First-principles data

monoclinic EuCl2·2H2O (C2/m) by r2SCAN+rVV10 => density 2.99 g cm⁻³, E_hull (compound itself excluded from the hull) 62 meV/atom, atomization energy per atom 3.85 eV per atom
tetragonal Cs2(BF4)Cl (I4/mcm) by DFT-r2SCAN => mean atomic volume 26.1 Å^3/atom
tetragonal RbRu2O5F (I41md) by DFT-r2SCAN => E_form -1.46 eV per atom
tetragonal KBaGaTe5 (I4/mcm) by r2SCAN+rVV10 => E_form -0.94 eV per atom
tetragonal CsFe3O4 (I-42d) by r2SCAN+U => mean atomic volume 21.3 Å^3/atom
orthorhombic Rb5NiO2 (Immm) by DFT-r2SCAN => net spin moment 0.13 μB/atom
tetragonal Ce2Pt2In (P4/mbm) by DFT-r2SCAN => max. atomic moment 0.81 Bohr magnetons, μ_0M 0.17 T, absolute value of the spin polarization at E_F 60 %, energy by which FM order is favored over the best competing order 0.0 meV per magnetic atom
triclinic BaGa2GeTe6 (P1) by HSEsol => mean atomic volume 33.0 Å^3/atom
monoclinic CsTa(PO4)2 (C2/m) by DFT-r2SCAN => mean atomic volume 16.9 Å^3/atom
CsKAu2Cl6 (Cm) by HSEsol => E_form -1.11 eV per atom
orthorhombic K2BiNbO6 (Ima2) by DFT-r2SCAN => density 5.76 g cm⁻³, E_hull (compound itself excluded from the hull) 34 meV/atom, atomization energy per atom 4.75 eV per atom
tetragonal MoSiO5 (P4/n) by DFT-r2SCAN => E_form -2.44 eV per atom
tetragonal Ca2MnNiSi2 (P4/nmm) by DFT-r2SCAN => E_form -0.55 eV per atom
hexagonal LuHfTaO6 (P-6) by DFT-r2SCAN => density 11.93 g cm⁻³, E_hull (compound itself excluded from the hull) 157 meV/atom, atomization energy per atom 7.43 eV per atom
Er3OsSi2 (P63/mcm) by DFT-r2SCAN => mean atomic volume 22.7 Å^3/atom
orthorhombic Nd2CuO4 (Cmce) by DFT-r2SCAN (remark: 4f moments left out) => net spin moment 0.00 μB/atom